Computed values

According to HSE06 hybrid DFT, the aluminum telluride Al2Te3 (space group I41md) has a calculated band gap of 2.4 eV. Experimentally, Al2Te3 (phase not stated) has a band gap of 2.5 eV. At the HSE03 level, the sodium calcium lanthanum bromide NaCaLaBr6 (space group P3) (at the lattice parameters of NaSrLaBr6) shows a calculated band gap of 4.9 eV. According to DSH, rock-salt YN (space group Fm-3m) has a calculated band gap of 1.2 eV. As measured, it has a band gap of 1.5 eV. At the evGW@r2SCAN level, the cadmium zinc selenide Cd2Zn3Se5 (space group I-4m2) shows a calculated band gap of 2.1 eV.